First-principles data

| formula | symmetry | system | method | result |
|---|---|---|---|---|
| ZnPt₂Ge₂ | - | thin film exposing the (11-20) face, about 9 Å thick (on the ordered crystal's own axes) | PBEsol | DOS within ~0.2 eV of EF 0.301 states/eV per atom |
| Ta2Al | - | (101) film, about 10 Å thick, with Ga for the outermost Al | PBEsol | DOS within ~0.2 eV of EF 0.819 states/eV per atom |
| Nb₂Zr₃N₅ (100) surface | C2/m, #12 | 13.8 Å film | BEEF-vdW | DOS within ~0.2 eV of EF 0.447 states/eV per atom |
| In₂Ti₃ | - | thin film exposing the (10-11) face, about 8 Å thick ({411} on the underlying cubic axes), with Al for the outermost In | PBEsol | DOS within ~0.2 eV of EF 1.163 states/eV per atom; spin polarisation of the electronic states near the Fermi level 0.30 %; largest single-site spin moment (m_max) 0.874 Bohr magnetons |